Formula & Space group & Method & CBM effective mass [m0] \\
\hline
Li$_2$TaNbO$_6$ & R$\bar{3}$, #148 & DFT (PBEsol) & 0.60 \\